Simulation summary

With MACE-MPA-0 (machine-learned potential), we obtain for a (110)-oriented B2 FeRh surface (slab thickness = 8.5 Å) an E_surf of 1.8 J m-2. With DFT (PBE), we obtain for a (010)-oriented orthorhombic Al3PAs2 surface (Imm2, no. 44) (slab thickness = 6.0 Å) an IP of 5.5 eV. With DFT (PBE), we obtain for a La-for-Ca substitution in 6R-CaSi2 (substitution level 1/8) a N(E) within ~0.4 eV of E_F of 0.242 states/eV per atom. Calculations on a free-standing 2D crystal of Zr2TiSe6 with r2SCAN meta-GGA yield an electron affinity of 5.3 eV.